First-principles data

At the ωB97X-D3(BJ) level, the gas-phase abstraction Cu(Me-amd) + NH2 → Cu(CH3NC(CH2)NCH3) + NH3 (Me-amd: N,N'-dimethylacetamidinate) shows a Hirshfeld atomic charge of copper in product 1 of 0.38 e, a length of the newly formed N–H bond in the second product of 1.01 Å, a MBO of the newly formed N–H bond in product 2 of 1.00 and a q(N) (Hirshfeld, second product) of -0.33 e.